First-principles data

With HSE12, we obtain for a neutral Ag vacancy defect (Vac_Ag) in monoclinic AgGeTaO5 (C2/c, #15) (32-atom cell) a computed largest gap near EF of 3.767 eV, a computed ε(lowest unoccupied) − ε(highest occupied) of 0.000 eV, a net spin magnetisation per cell of 1 μB and a maximum site-projected spin moment of 0.263 μB.